Simulation summary

HSE06-D3(BJ)//r²SCAN+rVV10 run on otherwise H-passivated Ge(110) surface, reaction F* + H* → HF(g) (recombinative desorption) at two bonded surface atoms (Ge-F and Sn-H), 1.36 nm² cell (remark: not checked against measurements) finished: energy change of reaction, final state = separated products = 1.23 eV, surface reaction energy excluding product desorption = 0.93 eV, desorption energy of the gaseous product = 0.30 eV